Computed values

compound & space group & case & functional & remark & result & experimental value \\
\hline
AlInO3 & R3c & - & PBEsol & - & energy of formation -2.4 eV/atom & - \\
CuGaSiO4 & Cc & +1.5% biaxial strain in the (001) plane & optB88-vdW & - & hole mass (harmonic mean over directions) 3.064 m_e & - \\
PbS2Se2Sn3 & - & isolated sheet, biaxial in-plane strain ε = +4.5% & PBEsol & doubtful & electron affinity 3.4 eV & - \\
Rh6TaW & P4/mmm & - & PBEsol & doubtful & energy of formation -0.5 eV/atom & - \\
C2SiV & P-4m2 & - & rVV10 & doubtful & spin polarisation near the Fermi level 21.47 % & - \\
O6RuSnSr2 & P4/mmm & - & AM05 & doubtful: it includes the strain energy of another functional's geometry & energy of formation -1.9 eV/atom & - \\
ReSe4V & P-6m2 & - & rev-vdW-DF2 & doubtful: it includes the strain energy of another functional's geometry & energy of formation -0.4 eV/atom & - \\
TaNbV4 & F-43m & - & r²SCAN & doubtful: it includes the strain energy of another functional's geometry & energy of formation -0.1 eV/atom & - \\
N3Sc2Y & P-3m1 & - & rSCAN & - & volume 12 Å³/atom & - \\
C4CrEu2 & Ibam & - & PBE+U & - & energy of formation 0.1 eV/atom & - \\
AsGaInN & P3m1 & - & PBE+D3(BJ) & - & volume 19 Å³/atom & - \\
rock-salt strontium sulfide & - & under biaxial strain of +3.6% in the (110) plane & PBE & - & density 3.395 g/cm³; mean distance to the nearest neighbour 3.055 Å; shortest distance from S to its first shell of neighbours 3.055 Å; longest distance from S to its first shell of neighbours 3.140 Å; strain normal to the (110) plane -2.061 % & unstrained SrS (cubic, Fm-3m): density 3.7 g/cm³ (288 K) \\
In2MnNi4Sc & R-3m & biaxially strained by +1.5% in the (0001) plane, cell otherwise fixed & PBE & - & net moment 0.5 μB/atom & - \\
rock-salt zirconium nitride & Fm-3m & - & PBE & without LO-TO splitting & top optical phonon 478 cm-1 & - \\
ordered Cd0.5Zn0.5Se & P-4m2 & - & Stillinger-Weber (force field) & - & volume 25 Å³/atom & - \\
B2CoFe & Pmc2_1 & - & MACE-MPA-0 (machine-learned potential) & - & energy of formation -0.4 eV/atom & - \\